Simulation summary

[HSE06 ΔSCF on r2SCAN geometries] melt-quenched amorphous InGaZnO4 (quench rate 270 K/ps), In atom (with a share of the trapped electrons; neighbours O at 2.07, 2.09 and 2.21 Å; nearest metal Zn at 2.63 Å; 1.83 Å from the defect) at an O vacancy holding one H (charge -1; as H on metal; the missing O was bonded to 2 In, 1 Ga and 1 Zn; nearest metals Zn at 1.8 Å, In at 1.8 Å, Ga at 1.9 Å, In at 2.7 Å and Ga at 3.3 Å) (remark: not checked against measurements; a learned potential made the glass; it may ionize in a larger cell; metals trap two of the electrons, and in HSE06 such forms are almost never as stable as charge +1; includes a lasting rearrangement of the glass; without the cell's charged background, about 0.2 eV higher per unit of positive charge): XPS chemical shift ΔE_b of the In 3d level relative to its mean in the defect-free film = -1.01 eV